First-principles data

Task: estimate the r²SCAN result for cubic SnInRh [F-43m, no. 216].
Answer: interband ε2 (0.5 eV) 24, interband ε2 (0.75 eV) 20, interband ε2 (1 eV) 8.6, interband ε2 (1.25 eV) 5.1, interband ε2 (1.5 eV) 4.2 and interband ε2 (2 eV) 8.5

Task: estimate the r²SCAN result for trigonal Ni2Co7 [P-31m, no. 162].
Answer: interband ε2 (0.5 eV) 78, interband ε2 (0.75 eV) 50, interband ε2 (1 eV) 36, interband ε2 (1.25 eV) 26, interband ε2 (1.5 eV) 23 and interband ε2 (2 eV) 18

Task: estimate the r²SCAN result for cubic InAuLi2 [F-43m, no. 216].
Answer: interband ε2 (3 eV) 1.4 and interband ε2 (5 eV) 6.6

Q: What does r²SCAN give for orthorhombic Ag5LaSe4 [Immm, no. 71]?
A: The interband ε2 (0.5 eV) is 2.3, the interband ε2 (0.75 eV) is 2.5, the interband ε2 (1 eV) is 2.7, the interband ε2 (1.25 eV) is 2.8, the interband ε2 (1.5 eV) is 2.9 and the interband ε2 (2 eV) is 3.2.

Task: estimate the r²SCAN result for tetragonal Zn3TiHf2 [P4/mmm, no. 123].
Answer: interband ε2 (3 eV) 13 and interband ε2 (5 eV) 7.4

Q: What does r²SCAN give for monoclinic Ni2SmB2 [C2/c, no. 15]?
A: The interband ε2 (0.5 eV) is 58, the interband ε2 (0.75 eV) is 37, the interband ε2 (1 eV) is 32, the interband ε2 (1.25 eV) is 24, the interband ε2 (1.5 eV) is 22 and the interband ε2 (2 eV) is 16.

Task: estimate the r2SCAN+rVV10 result for rhombohedral BiGa2As [R3m, no. 160].
Answer: interband ε2 (0.5 eV) 5.0, interband ε2 (0.75 eV) 3.4, interband ε2 (1 eV) 4.3, interband ε2 (1.25 eV) 8.0, interband ε2 (1.5 eV) 11 and interband ε2 (2 eV) 13

Q: What does r²SCAN give for tetragonal TaSnBa2O6 [I4/m, no. 87]?
A: The interband ε2 (3 eV) is 0.51 and the interband ε2 (5 eV) is 0.90.